DFT results

Calculations on NaHfF5 in C2/c with r2SCAN yield a low-frequency dielectric constant of 9. With r2SCAN+rVV10, we obtain for Sc₂OCl₂ in R3̄m, rhombohedral (remark: the magnetic order is undecided) a magnetic moment of 0.2 μB per atom. With r2SCAN, we obtain for MgLi₄P₂ in R3m, rhombohedral a magnetic moment of 0.0 μB per atom. Calculations on CaBr₂O₄ in C2/m, monoclinic (gap: HSE06, wavelength: 589, thickness: 500) with r2SCAN with independent particles and HSE06's gap, at 589 nm yield a refractive index at 589 nm (for photon energies below the direct gap) of 2.08 and a double refraction at 589 nm (if that is longer than the direct-gap wavelength) of 0.657. Calculations on Mg4Ag3Bi in P4/mmm with r2SCAN yield a mass density of 6.51 g/cm3, an energy relative to competing phases of 94 meV atom⁻¹, a cohesive energy of 2.36 eV atom⁻¹ and a DOS(EF) of 0.26 per eV per atom. Calculations on CsSiBr3 in P21/m with HSE06 yield a calculated smallest direct gap of 4.01 eV. With a learned potential, at 300 K with vibrations, on a structure that the potential relaxed and DFT didn't, we obtain for Tb2CdTl3 in P3m1 a mean atomic volume at T = 300 K from a machine-learned force field with lattice vibrations of 25.55 Å³ per atom. Calculations on BiTeO₃F in P2₁, monoclinic with r2SCAN+D4 yield a frequency of the lowest Γ-point optical mode of 60 cm^-1, a top of the phonon spectrum at Γ with the LO–TO correction applied of 805 cm^-1 and a lowest principal value of static εr of 17.32.